* YbAuSb [P6₃mc]: r²SCAN mean on site force constant (Yb) 67 N/m, mean on site force constant (Au) 63 N/m, mean on site force constant (Sb) 108 N/m
* SrZn₂P₂ [P3̄m1], hole carriers: HSE06 + spin-orbit coupling highest power factor over relaxation time (300 K) 7.0 ×10¹⁰ W/(m K² s), highest power factor over relaxation time (600 K) 24 ×10¹⁰ W/(m K² s), highest power factor over relaxation time (900 K) 45 ×10¹⁰ W/(m K² s)
* AgCrZrSe₄ [Imma]: r²SCAN nearest neighbours (Ag–Se) 2.57 Å, nearest neighbours (Cr–Se) 2.58 Å, nearest neighbours (Zr–Se) 2.70 Å
* indium oxide chloride [Pmmn], at 300 K: r2SCAN+rVV10 median speed (heat carriers along the worst direction) 1.2 km/s, median lifetime (heat carriers along the worst direction) 47 ps
* BaAsS₂ [P2₁/c]: r2SCAN + spin-orbit coupling undoped Seebeck coefficient (best conducting, 900 K) -46 μV/K, undoped Seebeck coefficient (second, 900 K) -636 μV/K, undoped Seebeck coefficient (third, 900 K) -637 μV/K
* Rb₂Sn₂O₃ [R3̄m], hole carriers: r2SCAN + spin-orbit coupling highest power factor over relaxation time (300 K) 2.0 ×10¹⁰ W/(m K² s), highest power factor over relaxation time (600 K) 5.4 ×10¹⁰ W/(m K² s), highest power factor over relaxation time (900 K) 9.6 ×10¹⁰ W/(m K² s)
* Ti3AlC2 [P63/mmc]: r²SCAN mean linear thermal expansion (1000 K) 8.4 ppm/K, mean linear thermal expansion (1300 K) 8.5 ppm/K
* arsenopyrite-type RuSbTe, at 600 K: r²SCAN frequency below which heat is carried in 100 nm grains (50%) 80 cm-1, frequency below which heat is carried in 100 nm grains (90%) 149 cm-1